When the ligand transfer Cl* + HI → I* + HCl, which hands I to a top Mg atom (originally bonded to 5 Cl) on (10-14) facet of MgCl2 (A = 1.56 nm² per surface cell) is calculated with HSE06-D3(BJ)//r2SCAN+rVV10 (remark: not checked against measurements; includes a rearrangement after desorption), the product desorption energy is -0.24 eV. We ran HSE06-D3(BJ)//r2SCAN+rVV10 on the reaction C2H5* → H* + C2H4(g) (β-hydride elimination; the group's β H atom goes to a surface Sb atom that is three or more bonds from its site) at two bonded surface atoms (In-C2H5 and bare Sb) on otherwise clean InSb(110) surface (lateral cell area of 1.80 nm²) (remark: not checked against measurements) and found that its desorption energy of the gaseous product is 0.24 eV. We ran r2SCAN+rVV10 on the etch step *OH + *OH → *O + H2O(g) (H2O forming from OH and a neighbouring OH; once the site has reacted with 2 HCl) on bare β-Ga2O3(010) (1.37 nm² cell) (remark: not checked against measurements; includes a rearrangement after desorption; the surface is metastable, as it has a lower form) and found that its desorption energy of the gas-phase product is 1.45 eV. When the etch step *PdBr + *Br → PdBr2(g) (the Pd is an adatom, and takes Br from the terrace) on Pd(111) whose terrace holds 1.0 Br atoms per nm² (A = 1.05 nm² per surface cell) is calculated with RPBE//r2SCAN+rVV10 (remark: not checked against measurements; its electronic state is in doubt; the open-shell product is less sure), the product desorption energy is 2.40 eV and the negative of the adsorption energy of the gaseous product in its most stable adsorbed form found is 2.43 eV. We ran HSE06-D3(BJ)//r2SCAN+rVV10 on the etch step (*N)2(*NH)Si(OH) + HF(g) + NH3(g) → (*N)(*NH)SiF(OH) + *NH + NH3(g) (HF breaking the Si-N back bond (to *N), with NH3 as the proton's relay) on β-Si3N4(0001) with 6.0 × 10¹⁴ OH/cm² and 6.0 × 10¹⁴ NH/cm² (1.50 nm² slab model) (remark: not checked against measurements; a better way to the gas may need less; the surface is metastable, as it has a lower form) and found that its desorption energy of the gas-phase product is 0.34 eV. We ran r2SCAN+rVV10 on the etch step (*O)3Si(NH2) + HF(g) + H2O(g) → (*O)2SiF(NH2) + *OH + H2O(g) (HF breaking the Si-O back bond, with H2O as the proton's relay) on α-SiO2 (cristobalite) (101) functionalized with 4.9 NH2 groups per nm² (1.63 nm² slab model) (remark: not checked against measurements; a better way to the gas may need less; the surface is metastable, as it has a lower form) and found that its desorption energy of the gas-phase product is 0.68 eV. When the etch step (*Ge)(*GeH)GeF2 + HF(g) + H2O(g) → (*GeH)GeF3 + *GeH + H2O(g) (HF breaking the Ge-Ge back bond, with H2O as the proton's relay; once the site has reacted with 1 HF) on H-Ge(110) surface with each top Ge atom singly terminated (1.36 nm² slab model) is calculated with r2SCAN+rVV10 (remark: not checked against measurements; a better way to the gas may need less; other bonds change too), the desorption energy of the gas-phase product is 0.35 eV. When the reaction O-H* + SnMe(NMe2)3 → O-SnMe(NMe2)2* + HNMe2 (first ligand exchange) on hydroxylated α-Al2O3(0001), with 15.3 bridging OH per nm² (1.37 nm² cell) is calculated with rev-vdW-DF2//r2SCAN+rVV10 (remark: not checked against measurements; includes a rearrangement after desorption; other bonds change too), the desorption energy of the gas-phase product is -0.88 eV. We ran HSE06-D3(BJ)//r2SCAN+rVV10 on the etch step (*Si)SiF3 + *Ge-F → *Si-*Ge + SiF4(g), where the two that stay were already bonded before the step (SiF4 leaving, with a neighbour's F; once the site has reacted with 2 F2) on dimerized Si0.5Ge0.5(100)-(2×1) with all dimer atoms singly capped by fluorine (initial-state bond distances at the Si site: 1.56, 1.58 and 1.60 Å to F, 2.33 Å to another Si, with the 2.33 Å bond breaking, surface cell of 1.22 nm²) (remark: r2SCAN+rVV10 missed its lab check on desorption; includes a rearrangement after desorption; may include the relief of strain in an etched pit; one random arrangement of the alloy) and found that its desorption energy of the gas-phase product is -0.09 eV. When the etch step *Ti + *OH + HBr(g) → *Ti-Br + H2O(g) (HBr turning OH into H2O; once the site has reacted with 1 HBr) on clean (101) surface of TiO2 (anatase, I4_1/amd) (1.16 nm² slab model) is calculated with r2SCAN+rVV10 (remark: not checked against measurements; includes a rearrangement after desorption), the desorption energy of the gas-phase product is 0.82 eV. We ran RPBE//r2SCAN+rVV10 on the reaction O-H* + Ti(OiPr)4 → O-Ti(OiPr)3* + iPrOH (first ligand exchange) on hydroxylated m-HfO2(-111) surface bearing 2.3 terminal and 2.3 bridging OH plus 2.3 H2O per nm² (lateral cell area of 1.31 nm²) (remark: not checked against measurements; includes a rearrangement after desorption) and found that its desorption energy of the gaseous product is -0.82 eV.